Calculated properties

## Ca4HfZr4Ge7O28 (P1), no spin
r2SCAN results
ΔEf: -2.79 eV atom⁻¹

## monoclinic Ca₈Mg₈SiO₄(AsO₄)₇F₈ (C2), (201) surface plane
r2SCAN results
remark: may be polar
surface energy: 0.80 J/m²

## tetragonal V₃B₂ (P4/mbm)
PBEsol results
bulk modulus B: 274 GPa

## orthorhombic Ni₅InAl₂ (Cmmm)
r2SCAN results
average energy of a set of vacancies: 0.92 eV

## trigonal LiSbTeO₆ (P3̄1c)
r2SCAN results
ΔEf: -1.45 eV atom⁻¹

## monoclinic Ca₂YSbO₆ (P2₁/c)
r2SCAN+U ΔSCF, scaled to measurement results
est. first 4f-to-5d transition energy of Ce(III) in absorption: 2.75 eV

## monoclinic Ca₂Ag₃Ga (Cm)
r2SCAN results
particle elongation (Gibbs–Wulff construction): 1.12
degree of flatness of the equilibrium particle shape: 1.13
surface energy weighted by Wulff facet area fractions: 0.794 J/m²
formation energy of a 5 nm nanoparticle: -0.206 eV atom⁻¹
sphericity Ψ of the equilibrium particle shape: 0.94

## chalcopyrite BeSnP₂
G0W0 from r2SCAN (with r2SCAN's spin-orbit coupling added) results
calculated min. direct gap (G0W0, incl. SOC): 1.88 eV
calculated G0W0+SOC direct–fundamental gap difference: 0.09 eV

## orthorhombic RbYCdS₃ (Cmcm)
r2SCAN+rVV10 results
ΔEf: -1.67 eV atom⁻¹

## MAX-phase Nb₂GaC, (101̄0) surface plane
r2SCAN results
surface energy: 2.01 J/m²

## triclinic Li₁₆Tl₁₅AgZn₁₆S₃₂ (P1)
r2SCANh results
calculated energy band gap: 2.78 eV

## CIPS (CuInP₂S₆)
r2SCAN results
electron DOS mass: 0.40 m_0
hole DOS mass: 3.82 m_0
smallest splitting between the lowest and next conduction bands near the conduction band minimum: 0.19 eV
electron effective mass in the lightest direction: 0.27 m_0
electron effective mass in the heaviest direction: 0.99 m_0
energy of the lowest opposite-spin conduction state above the conduction band minimum: 0.00 eV

## rhombohedral Sn₂Ge₄Te₇ (R3̄m)
r2SCAN+rVV10 results
mass density: 6.31 g/cm3
ΔE vs. competing phases: 27 meV/atom
cohesive energy Ec: 3.24 eV atom⁻¹
electronic density of states at the Fermi level N(EF): 0.40 per eV per atom

## rhombohedral BSe (R3̄m)
HSE06+D3 results
calculated minimum vertical gap between the valence and conduction bands: 3.89 eV
calculated Eg^SOC: 2.41 eV
mass density: 4.84 g/cm3
ΔE vs. competing phases: 11 meV/atom

## tetragonal Ru₄Ir₅ (I4/mmm)
r2SCAN results
ΔEf: -0.02 eV atom⁻¹

## triclinic MgMnB₂O₅ (P1̄)
r2SCAN, with faces that a learned potential relaxed and DFT didn't results
formation energy of a 5 nm nanoparticle from MLIP-relaxed slabs (no DFT relaxation): -2.516 eV atom⁻¹